Calculated properties

Q: What does DFT-PBEsol give for Ni2Sn(10-10) surface (space group P6_3/mmc, No. 194) (slab thickness = 11.0 Å)?
A: The N(E) within ~0.2 eV of EF is 0.716 states/eV per atom.

Q: What does r2SCAN+SOC give for NiCu3 (space group P4/mmm, No. 123)?
A: The N(E) within ~0.2 eV of EF is 0.534 states/eV per atom.

Task: estimate the PET-OMat-S (machine-learned potential) result for a germanium-on-silicon substitution (Ge_Si) (next to 4 Mo, 3 Si and 3 Ti) in Ti4Mo2Si5 (space group C2/c, No. 15) (site fraction 1/20).
Answer: substitutional energy 0.45 eV

Task: estimate the DFT-r2SCAN result for La2AuGe (space group P4/mmm, No. 123).
Answer: lattice parameter a 3.765 angstrom, cell length c 7.533 angstrom, crystal density 8.512 g cm⁻³, mean distance to the closest neighbouring atom 3.246 angstrom and smallest interatomic separation 3.230 angstrom

Task: estimate the DFT-HSE06 result for a neutral germanium vacancy (V_Ge) in CsGeBrI2 (space group P1, No. 1) (30 atoms per supercell).
Answer: calculated largest gap near EF 1.165 eV and calculated E_LUMO − E_HOMO 0.000 eV

Task: estimate the DFT-PBEsol result for a sodium-on-tin substitution (Na_Sn) in Ruddlesden-Popper barium orthostannate (site fraction 1/5).
Answer: calculated largest gap near EF 2.966 eV and calculated E_LUMO − E_HOMO 0.000 eV

Q: What does TM give for a (110)-oriented slab of TiNbO4 (film thickness ca. 7 Å, Miller indices {100} in the underlying tetragonal lattice, S substitution at the outermost O positions)?
A: The work function is 5.55 eV.

Task: estimate the rigid-ion Morse (force field) result for ordered Ge0.5Si0.5O2(001) surface (space group P-42_1m, No. 113) (slab thickness = 5.6 Å).
Answer: γ_surf 1.22 J/m²

Q: What does DFT-PBEsol give for neutral copper at an interstitial site (Cu_i) in InGa6As7 (space group R3, No. 146) (28-atom supercell, elemental reference states) (remark: doubtful)?
A: The defect formation energy is 1.76 eV.

Q: What does EAM (force field) give for Pt5PdCu6 (space group P2/m, No. 10)?
A: The bulk elastic modulus is 188 GPa.

Q: What does r2SCAN+D3(BJ)-ATM give for Nb substituting for Zr in HfZrZn2 (space group P4/mmm) (1 in 8)?
A: The calculated E_LUMO − E_HOMO is 0.000 eV.

Q: What does DFT-HSE06 give for Sc4RuAg3(110) surface (space group P4/mmm, No. 123) (slab thickness = 11.5 Å) (remark: doubtful: it includes the strain energy of another functional's geometry)?
A: The γ_surf is 1.41 J/m².

Task: estimate the DFT-PBEsol result for the (100) surface of LaScAl2O6 (space group Imm2) (7.9 Å film) (remark: doubtful: the cell's symmetry or starting geometry may have kept it from a lower structure).
Answer: γ_surf 1.68 J/m²

Q: What does PET-OMAD-S+D3(BJ) (machine-learned potential) give for AgLiCdSiSe3S (space group P1)?
A: The bulk elastic modulus is 51 GPa.

Task: estimate the DFT-HSE06 result for a palladium-on-platinum substitution (Pd_Pt) in Sc3Pt2Au (space group P4/mmm, No. 123) (site fraction 1/8).
Answer: N(E) within ~0.4 eV of EF 0.454 states/eV per atom

Task: estimate the PET-OMat-S (machine-learned potential) result for Al3Ga3S6Te2Se (space group Cm, No. 8).
Answer: bulk elastic modulus 30 GPa

Q: What does N12 give for Ta2Co3Al3 (space group P-4m2, No. 115)?
A: The N(E) within ~0.4 eV of EF is 1.042 states/eV per atom, the spin polarization around the Fermi energy is -2.85 % and the maximum local spin moment is 0.391 Bohr magnetons.

Task: estimate the DFT-r2SCAN result for a neutral N vacancy (site 6 of 7) in Ga2Al6N7P (space group P3m1) (48-atom cell).
Answer: average nearest-neighbor outward relaxation at the defect site -0.028 angstrom and greatest distance moved by any host atom 0.096 angstrom

Q: What does DFT-r2SCAN give for the (100) surface of Zr4TiIn3 (space group I4/mmm) (4.3 Å film)?
A: The γ_surf is 1.44 J/m².

Task: estimate the DFT-PBEsol result for Al substituting for Co (site 3 of 4) in Fe6Co4PtNi (space group P4mm) (12.5% Al).
Answer: N(E) within ~0.4 eV of EF 0.924 states/eV per atom, spin polarization around the Fermi energy -58.88 %, total magnetic moment per cell 45.2 Bohr magnetons and maximum local spin moment 2.838 Bohr magnetons

Task: estimate the DFT-HSE06 result for the (10-11) surface of CoSb2O6 (space group P-31m) (9.4 Å film) (remark: not the ground state).
Answer: maximum local spin moment 2.770 Bohr magnetons

Q: What does GFN1-xTB (tight binding) give for B8As3P5 (space group Cm, No. 8)?
A: The highest phonon frequency at q = 0 for the cell used in the calculation is 759.8 1/cm and the mixing energy relative to BP and BAs in the P63mc structure is 11.95 meV/atom.

Task: estimate the DFT-r2SCAN result for Pt substituting for Ru in MgLa4Ru (space group F-43m) (1 in 4).
Answer: lattice parameter a 14.38 angstrom, mean dopant-site bond length (CN = 6) 3.017 angstrom and change in cell volume per atom 1.327 %

Task: estimate the DFT-r2SCAN result for Co3Tl2O8 (space group C2/m, No. 12).
Answer: crystal density 8.299 g cm⁻³, mean distance to the closest neighbouring atom 1.918 angstrom, lattice parameter a 10.69 angstrom, cell length b 5.775 angstrom, cell length c 4.891 angstrom and β (conventional cell) 108.9 °